Simulation summary

formula; symmetry; case; theory; remark; result
amorphous HfO2 on amorphous SiO2; -; "Si atom (bonded to 4 O at 1.59 to 1.71 Å; 3.8 Å from the defect's centre; 0.9 Å into the amorphous SiO2 from the interface) at interstitial O (charge 0; 0.7 Å into the amorphous SiO2 from the interface) in a stack"; HSE06 ΔSCF; "atoms' shifts narrowly missed their lab check; one small model of the interface; includes a wider rearrangement of the stack; atoms move off their sites; the frozen core made Si's shifts 12% too large in test molecules"; core-level Si 2p binding-energy shift (relative to the same atom without the defect) -0.09 eV
Si3N4/Al0.25Ga0.75N (polar faces); -; "Si atom (bonded to 3 N at 1.71 to 1.75 Å; 1.8 Å from the defect's centre; 1.6 Å into the amorphous Si3N4 from the interface at the metal face (0001) of Al0.25Ga0.75N) at an N vacancy (charge +1; 1.2 Å into the amorphous Si3N4 from the interface at the metal face (0001) of Al0.25Ga0.75N) in a stack"; PBEsol ΔSCF on HSE06 geometries; "atoms' shifts narrowly missed their lab check; one small model of the interface; the frozen core made Si's shifts 12% too large in test molecules"; "core-level Si 2p binding-energy shift (relative to the mean line inside the amorphous Si3N4 without the defect) -0.04 eV; initial-state part of the Si 2p shift (relative to the mean line inside the amorphous Si3N4 without the defect) 0.54 eV; final-state (screening) part of the Si 2p shift (relative to the mean line inside the amorphous Si3N4 without the defect) -0.58 eV"
pseudomorphic Si0.5Ge0.5 on Si(001); -; "Si atom (bonded to 2 Si at 2.33 Å and 2 Ge at 2.38 to 2.39 Å; 2.7 Å from the defect's centre; 7.8 Å into the Si0.5Ge0.5 from the interface) at interstitial H (charge -1; 7.5 Å into the Si0.5Ge0.5 from the interface) in a stack"; PBEsol ΔSCF on HSE06 geometries; "atoms' shifts narrowly missed their lab check; one small model of the interface; the frozen core made Si's shifts 12% too large in test molecules"; "core-level Si 2p binding-energy shift (relative to the same atom without the defect) -0.35 eV; initial-state part of the Si 2p shift (relative to the same atom without the defect) -0.33 eV; final-state (screening) part of the Si 2p shift (relative to the same atom without the defect) -0.02 eV"
4H-SiC/SiO2 heterostructure formed on the polar faces; -; "Si atom (bonded to 3 O at 1.58 to 1.59 Å and 1 F at 1.69 Å; bonded to the added F; 2.6 Å into the amorphous SiO2 from the interface at the Si face (0001) of 4H-SiC) at an O vacancy with added F (charge +1; 0.9 Å into the amorphous SiO2 from the interface at the Si face (0001) of 4H-SiC) in a stack"; HSE06 ΔSCF; "atoms' shifts narrowly missed their lab check; one small model of the interface; the frozen core made Si's shifts 12% too large in test molecules; includes this model's interface dipole"; core-level Si 2p binding-energy shift (relative to the mean line inside the 4H-SiC without the defect) 4.17 eV
4H-SiC; P63mc; Cl on C's site next to Ga on Si's site, 4H polytype, charge 0, on the Si site with 4 C at 1.89 to 1.90 Å and the C site with 4 Si at 1.88 to 1.90 Å, atom: Si with 3 C at 1.85 Å and 3 Si at 2.48 to 2.50 Å, 2.6 Å from the defect; r2SCAN ΔSCF; "such values missed their lab check; the frozen core may make Si's shifts 10 to 20% too large"; "core-level Si 2p binding-energy shift (relative to the same site in the perfect crystal) -1.14 eV; core-level Si 2p binding-energy shift (relative to the mean over Si's sites in the perfect crystal) -1.15 eV; initial-state part of the Si 2p shift (relative to the same site in the perfect crystal) -0.58 eV; final-state (screening) part of the Si 2p shift (relative to the same site in the perfect crystal) -0.56 eV"
orthorhombic Hf0.5Zr0.5O2(100) on amorphous SiO2; -; "Si atom (bonded to 4 O at 1.56 to 1.66 Å; 3.5 Å from the defect's centre; 0.9 Å into the amorphous SiO2 from the interface) at an O vacancy with 2 Al in place of Hf and Zr beside it (charge +2; 1.2 Å into the orthorhombic Hf0.5Zr0.5O2 from the interface) in a stack"; r2SCAN ΔSCF on HSE06 geometries; "atoms' shifts narrowly missed their lab check; one small model of the interface; the alloy is an ordered stand-in; the frozen core made Si's shifts 12% too large in test molecules"; core-level Si 2p binding-energy shift (relative to the same atom without the defect) 0.64 eV
SiO2/GaN (polar faces); -; "added Si atom (bonded to 3 N at 1.76 to 1.80 Å; 0.9 Å into the GaN from the interface at the Ga face (0001) of GaN) at a Ga dangling bond (backed by three N) with Si in place of the Ga (charge +1; spin moment 1 μB; 0.9 Å into the GaN from the interface at the Ga face (0001) of GaN) in a stack"; HSE06 ΔSCF; "atoms' shifts narrowly missed their lab check; one small model of the interface; the mean of any spin-split line; the frozen core made Si's shifts 12% too large in test molecules; includes this model's interface dipole"; core-level Si 2p binding-energy shift (relative to the mean line inside the amorphous SiO2 without the defect) -0.75 eV
SiO2 layer on the (001) surface of silicon; -; "Si atom (bonded to 4 Si at 2.34 to 2.37 Å; 4.4 Å from the defect's centre; 2.4 Å into the Si from the interface) at P on Si's site with added H (charge 0; 3.2 Å into the Si from the interface) in a stack"; r2SCAN ΔSCF on HSE06 geometries; "atoms' shifts narrowly missed their lab check; one small model of the interface; the frozen core made Si's shifts 12% too large in test molecules"; core-level Si 2p binding-energy shift (relative to the same atom without the defect) -0.02 eV
Si0.75Ge0.25(001) channel strained to Si with HfO2/SiO2 as gate dielectric; -; "Si atom (bonded to 1 H at 1.48 Å, 2 Si at 2.32 to 2.33 Å and 1 Ge at 2.38 Å; bonded to the added H; 1.6 Å into the Si0.75Ge0.25 from the Si0.75Ge0.25/SiO2 interface at the channel's upper face) at a Si vacancy with added 3 H (charge 0; spin moment 1 μB; 2.9 Å into the Si0.75Ge0.25 from the Si0.75Ge0.25/SiO2 interface at the channel's upper face) in a stack"; PBEsol ΔSCF on HSE06 geometries; "atoms' shifts narrowly missed their lab check; one small model of the interface; the alloy is an ordered stand-in; the mean of any spin-split line; the frozen core made Si's shifts 12% too large in test molecules"; core-level Si 2p binding-energy shift (relative to the mean line inside the Si0.75Ge0.25 without the defect) -0.16 eV
model 2 of an amorphous SiO2 film on amorphous InGaZnO4; -; "Si atom (bonded to 3 O at 1.63 to 1.64 Å and 1 N at 1.70 Å; bonded to the added N; 5.7 Å into the amorphous SiO2 from the other interface) at an O vacancy with added NH (charge 0; 6.3 Å into the amorphous SiO2 from the interface) in a stack"; HSE06 ΔSCF; "atoms' shifts narrowly missed their lab check; one small model of the interface; the frozen core made Si's shifts 12% too large in test molecules"; core-level Si 2p binding-energy shift (relative to the same atom without the defect) -0.40 eV
SiO2-covered Si3N4; -; "Si atom (bonded to 3 N at 1.60 to 1.68 Å; 2.1 Å from the defect's centre; 6.6 Å into the amorphous Si3N4 from the interface) at an N vacancy (charge 0; spin moment 1 μB; 6.2 Å into the amorphous Si3N4 from the interface) in a stack"; PBEsol ΔSCF on HSE06 geometries; "atoms' shifts narrowly missed their lab check; one small model of the interface; the mean of any spin-split line; the frozen core made Si's shifts 12% too large in test molecules"; core-level Si 2p binding-energy shift (relative to the mean line inside the amorphous Si3N4 without the defect) -0.23 eV
amorphous Al2O3 on amorphous SiO2; -; "Si atom (bonded to 4 O at 1.59 to 1.64 Å; bonded to the added O; 1.8 Å into the amorphous SiO2 from the interface) at interstitial O (charge 0; 0.4 Å into the amorphous SiO2 from the interface) in a stack"; PBEsol ΔSCF on HSE06 geometries; "atoms' shifts narrowly missed their lab check; one small model of the interface; includes a wider rearrangement of the stack; atoms move off their sites; a lower structure may be missing; the frozen core made Si's shifts 12% too large in test molecules"; "core-level Si 2p binding-energy shift (relative to the mean line inside the amorphous SiO2 without the defect) -0.41 eV; initial-state part of the Si 2p shift (relative to the mean line inside the amorphous SiO2 without the defect) -0.27 eV; final-state (screening) part of the Si 2p shift (relative to the mean line inside the amorphous SiO2 without the defect) -0.14 eV"
Si2N2O layer on the (001) surface of silicon; -; "Si atom (bonded to 1 H at 1.47 Å, 1 O at 1.66 Å and 2 N at 1.70 to 1.71 Å; 2.1 Å from the defect's centre; 3.5 Å into the amorphous Si2N2O from the interface) at an N vacancy (charge 0; spin moment 1 μB; 2.7 Å into the amorphous Si2N2O from the interface) in a stack"; PBEsol ΔSCF on HSE06 geometries; "atoms' shifts narrowly missed their lab check; one small model of the interface; the mean of any spin-split line; atoms move off their sites; the frozen core made Si's shifts 12% too large in test molecules; includes this model's interface dipole"; core-level Si 2p binding-energy shift (relative to the mean line inside the Si without the defect) 2.24 eV
(001) silicon with HfO2 over an interlayer of SiO2; -; "Si atom (bonded to 1 H at 1.49 Å, 2 O at 1.63 Å and 1 Si at 2.44 Å; bonded to the added H; 0.5 Å into the amorphous SiO2 from the Si/SiO2 interface at the channel's upper face) at interstitial H (charge 0; spin moment 1 μB; 1.4 Å into the amorphous SiO2 from the Si/SiO2 interface at the channel's upper face) in a stack"; r2SCAN ΔSCF on HSE06 geometries; "atoms' shifts narrowly missed their lab check; one small model of the interface; the mean of any spin-split line; the frozen core made Si's shifts 12% too large in test molecules"; core-level Si 2p binding-energy shift (relative to the same atom without the defect) 0.15 eV
SiO2 on strained Si0.5Ge0.5(001) lattice-matched in plane to Si; -; "Si atom (bonded to 3 O at 1.62 to 1.65 Å and 1 Si at 2.51 Å; 1.3 Å from the defect's centre; 5.3 Å into the amorphous SiO2 from the interface) at an O vacancy (charge 0; 4.5 Å into the amorphous SiO2 from the interface) in a stack"; r2SCAN ΔSCF on HSE06 geometries; "atoms' shifts narrowly missed their lab check; one small model of the interface; the alloy is an ordered stand-in; the frozen core made Si's shifts 12% too large in test molecules"; core-level Si 2p binding-energy shift (relative to the same atom without the defect) -0.67 eV
(001) silicon with Hf0.5Zr0.5O2 over an interlayer of SiO2; -; "Si atom (bonded to 1 O at 1.65 Å and 3 Si at 2.37 to 2.49 Å; 1.3 Å from the defect's centre; 0.4 Å into the Si from the Si/SiO2 interface at the channel's upper face) at an O vacancy (charge 0; 0.1 Å into the amorphous SiO2 from the Si/SiO2 interface at the channel's upper face) in a stack"; HSE06 ΔSCF; "atoms' shifts narrowly missed their lab check; one small model of the interface; the frozen core made Si's shifts 12% too large in test molecules"; core-level Si 2p binding-energy shift (relative to the same atom without the defect) -0.60 eV